## ScPdSn [P-62c], Cd substituting for Pd (10-fold site), 1 in 12
DFT (r2SCAN) results
remark: doubtful: the k-mesh, or the interpolation on it, may be too coarse
cell length a: 7.463 angstrom
cell length c: 7.348 angstrom

## TiMn2Ga3 [Cmmm], (100) surface, 7.6 Å film
DFT (r2SCAN) results
remark: doubtful
surface energy γ: 1.37 J/m^2